## ScRhNi2B (P4/mmm, No. 123), neutral Rh vacancy defect (VRh), 30 atoms/cell
HSE12 results
density of states within about 0.4 eV of the Fermi level: 0.287 states/eV per atom